First-principles data

We ran HSE06 ΔSCF on r2SCAN+rVV10 geometries on a Si atom (in SiH2; bonded to 2 H, and to 2 O of the surface) of reacted SiH2 (turned into H3OSi (with OH from the slab, on O)) on a-HfO₂ (6.7 OH/nm²) (at a coverage of 0.84/nm²) (remark: its lab check passed, but had no case like this; one small patch, and a learned potential made the glass; other products may be lower; less sure, as electrons probably drifted into a level that the hole pulls down) and found that its BE(Si 2p3/2) relative to E_vac of the surface prior to adsorption (single-line experimental calibration) is 106.00 eV.
We ran PBEsol ΔSCF on r2SCAN+rVV10 geometries on a Si atom (bonded to N and H, and to 3 W of the surface) of intact adsorbed SiH3(NiPr2) on clean (110) surface of tungsten (at a coverage of 0.88/nm²) (remark: its lab check passed, but had no case like this; partly dissociated, with a bond stretched by over 18%; at best metastable, as a reacted form is lower) and found that its Si 2p3/2 binding energy (referenced to the Fermi level, calibrated to one measured line) is 100.38 eV.
We ran PBEsol ΔSCF on r2SCAN+rVV10 geometries on a surface Si atom (bonded to 3 C, and to F of the adsorbate; level with the adsorbate-free surface's top heavy atom) beside reacted HF (split into F (on Si) and H (on C)) on bare 4H-SiC(112̄0) (at a coverage of 0.93/nm²) (remark: other products may be lower) and found that its BE(Si 2p3/2) relative to E_vac of the surface prior to adsorption (single-line experimental calibration) is 105.95 eV and its E_B(Si 2p3/2) − E_B(substrate Si 2p3/2) is 0.38 eV.
When a Si atom (in SiH3; bonded to 3 H, and to O of the surface) of the adsorbed product of the step O-H* + SiH3(NiPr2) → O-SiH3* + HNiPr2 on a-Al₂O₃ (7.2 OH/nm²) (at a coverage of 0.90/nm²) is calculated with PBEsol ΔSCF on r2SCAN+rVV10 geometries (remark: its lab check passed, but had no case like this; one small patch, and a learned potential made the glass; the surface is metastable, as it has a lower form; the product may have lower forms), the BE(Si 2p3/2) relative to E_vac of the surface prior to adsorption (single-line experimental calibration) is 105.96 eV.
We ran r2SCAN ΔSCF on r2SCAN+rVV10 geometries on a surface Si atom (bonded to 3 Si and 4 Ti, and to Si of the adsorbate; 0.1 Å above the adsorbate-free surface's top heavy atom) beside reacted SiMeCl3 (split into CH3Cl2Si (on Si and Ti) and Cl (on Ti)) on bare C54-phase TiSi₂(001) (at a coverage of 0.64/nm²) (remark: its lab check passed, but had no case like this; the thin slab distorts; the surface is metastable, as it has a lower form; other products may be lower) and found that its Si 2p3/2 binding energy (referenced to the Fermi level, calibrated to one measured line) is 99.39 eV, its E_B(Si 2p3/2) − E_B(substrate Si 2p3/2) is 0.42 eV, its initial-state component of the Si 2p3/2 binding energy shift with respect to the substrate line is 0.41 eV and its ΔBE_final(Si 2p3/2) vs. substrate peak is 0.01 eV.
We ran r2SCAN ΔSCF on r2SCAN+rVV10 geometries on a Si atom (in SiH3; bonded to 3 H, and to Cl of the surface) of reacted Si2H6 (split into ClH3Si (with Cl from the slab, with no bond to the surface) and SiH3 (on Ge)) on Si0.5Ge0.5(100)-(2×1), with one Cl on each dimer atom (coverage 0.82 per nm²) (remark: its lab check passed, but had no case like this; one random arrangement of the alloy; other products may be lower) and found that its BE(Si 2p3/2) relative to E_vac of the surface prior to adsorption (single-line experimental calibration) is 106.87 eV, its E_B(Si 2p3/2) − E_B(substrate Si 2p3/2) is 1.56 eV, its initial-state component of the Si 2p3/2 binding energy shift with respect to the substrate line is -0.64 eV and its ΔBE_final(Si 2p3/2) vs. substrate peak is 2.20 eV.
We ran r2SCAN ΔSCF on r2SCAN+rVV10 geometries on a surface Si atom (bonded to 3 Si, and to Si of the adsorbate; 0.3 Å below the adsorbate-free surface's top heavy atom; one of 3 alike) beside the adsorbed product of the step SiCl3* → SiCl2* + Cl* (earlier: Si2Cl6 dissociates at its bond to SiCl3; SiCl3 = trichlorosilyl) on bare Si(100), with buckled dimers (p(2×2)) (coverage 0.85 per nm²) (remark: its lab check passed, but had no case like this; the product may have lower forms) and found that its BE(Si 2p3/2) relative to E_vac of the surface prior to adsorption (single-line experimental calibration) is 104.55 eV, its E_B(Si 2p3/2) − E_B(substrate Si 2p3/2) is 0.30 eV, its initial-state component of the Si 2p3/2 binding energy shift with respect to the substrate line is 0.23 eV and its ΔBE_final(Si 2p3/2) vs. substrate peak is 0.07 eV.
When a surface Si atom (bonded to 4 O, and to N of the adsorbate; 1.4 Å below the adsorbate-free surface's top heavy atom) beside intact adsorbed SiH2(NHtBu)2 on dried a-SiO₂ with strained, exposed Si atoms and 1.4 free OH groups per nm² (at a coverage of 0.69/nm²) is calculated with PBEsol ΔSCF on r2SCAN+rVV10 geometries (remark: its lab check passed, but had no case like this; one small patch, and a learned potential made the glass; the surface is metastable, as it has a lower form), the BE(Si 2p3/2) relative to E_vac of the surface prior to adsorption (single-line experimental calibration) is 108.93 eV and the E_B(Si 2p3/2) − E_B(substrate Si 2p3/2) is 0.35 eV.
When a surface Si atom (bonded to H and 3 N; 0.2 Å below the adsorbate-free surface's top heavy atom) beside reacted AsH3 (split into AsH (on N and Si), H (on Si) and H (on N)) on bare β-Si3N4(0001) (coverage 0.67 per nm²) is calculated with HSE06 ΔSCF on r2SCAN+rVV10 geometries (remark: its lab check passed, but had no case like this; the surface is metastable, as it has a lower form; other products may be lower), the BE(Si 2p3/2) relative to E_vac of the surface prior to adsorption (single-line experimental calibration) is 107.02 eV and the E_B(Si 2p3/2) − E_B(substrate Si 2p3/2) is 0.21 eV.
We ran r2SCAN ΔSCF on r2SCAN+rVV10 geometries on a Si atom (in ClH2Si; bonded to 2 H and Cl, and to F of the surface) of reacted SiH2Cl2 (split into ClFH2Si (with F from the slab, with no bond to the surface) and Cl (on Zn)) on wurtzite ZnO(101̄0) bearing 11.9 F per nm² after fluorination (at a coverage of 0.75/nm²) (remark: its lab check passed, but had no case like this; the surface is metastable, as it has a lower form; other products may be lower) and found that its BE(Si 2p3/2) relative to E_vac of the surface prior to adsorption (single-line experimental calibration) is 108.91 eV.
When a surface Si atom (bonded to 4 Ni and Si, and to Zr of the adsorbate; 0.2 Å above the adsorbate-free surface's top heavy atom) beside intact adsorbed Zr(NEtMe)4 on clean NiSi(010) (Pnma setting, b the shortest axis) (at a coverage of 0.44/nm²) is calculated with PBEsol ΔSCF on r2SCAN+rVV10 geometries (remark: its lab check passed, but had no case like this; the thin slab distorts; the surface is metastable, as it has a lower form; partly dissociated, with a bond stretched by over 18%), the Si 2p3/2 binding energy (referenced to the Fermi level, calibrated to one measured line) is 98.95 eV and the E_B(Si 2p3/2) − E_B(substrate Si 2p3/2) is -0.81 eV.
We ran HSE06 ΔSCF on r2SCAN+rVV10 geometries on a Si atom (in Cl3Si; bonded to 3 Cl, and to O of the surface) of reacted SiCl4 (split into Cl3Si (on O and Ti) and Cl (on Ti)) on clean anatase TiO₂(101) surface (at a coverage of 0.86/nm²) (remark: its lab check passed, but had no case like this; other products may be lower) and found that its BE(Si 2p3/2) relative to E_vac of the surface prior to adsorption (single-line experimental calibration) is 108.98 eV.
When a Si atom (in SiH3; bonded to 3 H, and to N of the surface) of the adsorbed product of the step Si2H6 → SiH3* + SiH3* on clean TiN(100) surface (at a coverage of 0.86/nm²) is calculated with RPBE ΔSCF on r2SCAN+rVV10 geometries (remark: its lab check passed, but had no case like this; the product may have lower forms), the Si 2p3/2 binding energy (referenced to the Fermi level, calibrated to one measured line) is 101.69 eV.
When a Si atom (bonded to 4 Br) of intact adsorbed SiBr4 on clean (111) surface of rhodium (at a coverage of 1.01/nm²) is calculated with RPBE ΔSCF on r2SCAN+rVV10 geometries (remark: its lab check passed, but had no case like this; at best metastable, as a reacted form is lower), the Si 2p3/2 binding energy (referenced to the Fermi level, calibrated to one measured line) is 101.96 eV.
We ran RPBE ΔSCF on r2SCAN+rVV10 geometries on a Si atom (in Br2Si; bonded to 2 Br, and to Co and Si of the surface) of reacted SiBr4 (split into Br2Si (on Co and Si) and 2 × Br (on Co and Si)) on clean CoSi₂(111) surface with Si–Co–Si trilayer termination (at a coverage of 0.91/nm²) (remark: its lab check passed, but had no case like this; other products may be lower) and found that its Si 2p3/2 binding energy (referenced to the Fermi level, calibrated to one measured line) is 100.54 eV and its E_B(Si 2p3/2) − E_B(substrate Si 2p3/2) is 1.04 eV.
We ran r2SCAN ΔSCF on r2SCAN+rVV10 geometries on a Si atom (bonded to 2 H and 2 N, and to 2 Cu of the surface) of intact adsorbed SiH2(NMe2)2 on clean (111) surface of copper (at a coverage of 1.14/nm²) (remark: its lab check passed, but had no case like this) and found that its Si 2p3/2 binding energy (referenced to the Fermi level, calibrated to one measured line) is 100.80 eV.
When a Si atom (bonded to 2 N and 2 C) of intact adsorbed SiMe2(NMe2)2 on clean GaAs(110) surface (at a coverage of 0.74/nm²) is calculated with HSE06 ΔSCF on r2SCAN+rVV10 geometries (remark: its lab check passed, but had no case like this), the BE(Si 2p3/2) relative to E_vac of the surface prior to adsorption (single-line experimental calibration) is 106.47 eV.
When a Si atom (bonded to 2 H and 2 N, and to 2 Ru of the surface) of intact adsorbed SiH2(NHtBu)2 on (0001) surface of ruthenium with every fcc hollow occupied by one hydrogen atom (at a coverage of 0.63/nm²) is calculated with PBEsol ΔSCF on r2SCAN+rVV10 geometries (remark: its lab check passed, but had no case like this; at best metastable, as a reacted form is lower), the Si 2p3/2 binding energy (referenced to the Fermi level, calibrated to one measured line) is 100.68 eV.
When a Si atom (in C3H9Si; bonded to 3 C, and to O of the surface) of reacted SiMe3F (split into C3H9Si (on O) and F (on Zr)) on bare monoclinic ZrO2(-111) (coverage 0.75 per nm²) is calculated with r2SCAN ΔSCF on r2SCAN+rVV10 geometries (remark: its lab check passed, but had no case like this; other products may be lower), the BE(Si 2p3/2) relative to E_vac of the surface prior to adsorption (single-line experimental calibration) is 105.94 eV.